Computed values

When an O atom (bonded to 2 In and 2 Ga; 3.17 Å from the defect) at interstitial H (charge -1; as H on metal; nearest metals Ga at 1.7 Å, In at 2.1 Å, Zn at 3.5 Å, Ga at 3.6 Å and Ga at 3.8 Å) in amorphous 1:2:1 indium-gallium-zinc oxide is calculated with r2SCAN (remark: not checked against measurements; a learned potential made the glass; usually not the lowest form at this charge; includes a lasting rearrangement of the glass; without the cell's charged background, about 0.2 eV higher per unit of positive charge; with the core hole its sign may differ), the initial-state O 1s binding-energy shift (relative to its element's mean in the defect-free film) is 0.33 eV and the initial-state O 1s binding-energy shift (relative to the same atom without the defect) is 0.03 eV. When an O atom (bonded to 2 In and 1 Ga; 3.40 Å from the defect) at interstitial H (charge -1; as H on metal; nearest metals In at 1.8 Å, In at 2.0 Å, Ga at 2.4 Å, Ga at 3.3 Å and Ga at 3.6 Å) in amorphous In-Ga mixed oxide with a molar In-to-Ga ratio of 2:1 is calculated with r2SCAN (remark: such values missed their lab check; a learned potential made the glass; usually not the lowest form at this charge), the quadrupole coupling C_Q of ¹⁷O is 5.11 MHz and the field-gradient asymmetry η is 0.53. We ran PBEsol on the band of the Mo-Cl stretch of Cl bonded to Mo and Ru (one mode per cell) at the reacting site before the step MoCl3* → MoCl2* + Cl* (earlier: MoCl5 dissociates at its bond to Cl, then the fragment gives Cl to the face) on clean (0001) surface of ruthenium (simulation cell of 1.0 nm²) (remark: such values missed their lab check in r2SCAN+rVV10; other bonds also changed, which the equation doesn't show) and found that its harmonic wavenumber is 329 cm-1. We ran r2SCAN on Ar at the Σ13 (510) symmetric tilt grain boundary about [001] in bcc Mo (solute swapped for a Mo atom 1.2 Å from the plane of the boundary, one per 0.76 nm² of boundary area) (remark: this method missed its lab check; the solute relaxes over 1 Å off that site) and found that its segregation energy from a substitutional site in bulk Mo (negative if bound) is -2.14 eV. We ran PBEsol on an anatase-based superlattice with TiO2 and ZrO2 layers parallel to the (100) plane (3 and 1 cation planes in turn, stress-free, space group P21/m, the ideal anatase cell's axes, single domain at 0 K and fixed strain) (remark: the same calculation in r2SCAN+rVV10 missed its lab check) and found that its permittivity between fields of ±1 MV/cm (normal to the layers) is 101, its polarization induced by 1 MV/cm (normal to the layers) is 8.90 μC/cm² and its energy density stored at 1 MV/cm (normal to the layers) is 4.38 J/cm³. We ran HSE06+rVV10 on r2SCAN+rVV10 geometries on lone rhenium adatom on suspended monolayer 1H-WS2 with one W vacancy and its entire first S coordination shell of six atoms also vacant (adsorption configuration, supercell of 74 atoms excluding the adatom) and found that its highest filled level relative to the vacuum (on the atom's side) is -6.01 eV and its lowest empty level relative to the vacuum (on the atom's side) is -5.20 eV. When the reaction Ni(tmeda)Cl2* → Ni(tmeda)Cl* + Cl* on Al/Ni-terminated NiAl(110) precovered with 21.9 Ni per nm² (1.64 nm² cell, tmeda: tetramethylethylenediamine) is calculated with r2SCAN+rVV10//rev-vdW-DF2 (remark: the same calculation in rev-vdW-DF2 missed its lab check on clean surfaces' barriers; may include the slab's own magnetism; may be bound too weakly, as this method favours another spin; further bonds break past the saddle), the energy of the transition state relative to the gas-phase reactant is -2.39 eV and the energy of the transition state less that on the clean surface, both relative to the gas is -1.20 eV. When Hf(NH2)F4* → HfF4* + NH2* on Hf/N-terminated HfN(100) is calculated with rev-vdW-DF2 (remark: this method missed its lab check), the activation barrier from the adsorbed reactant is 1.34 eV.